DFT results

compound  symmetry  functional  remark  E − E(CuPt-type) [meV per atom]
NiCu  Pm-3m, No. 221  LDA  doubtful: it includes the strain energy of another functional's geometry  80.08